DFT results

crystal & space group & case & functional & substitution energy [eV] \\
\hline
Au-In-Bi compound AuInBi & C2/m & As$_{Bi}$, sublattice concentration 1/8 & r²SCAN & 0.45 \\